Simulation summary

monoclinic intermetallic VFe6Al5 [C2/m]; r2SCAN meta-GGA; atomic volume 12 Å^3/atom
monoclinic potassium cadmium zirconium selenide (K2CdZrSe4) [P2/m]; r2SCAN+rVV10; E(VB) − E(VB−1) 0.74 eV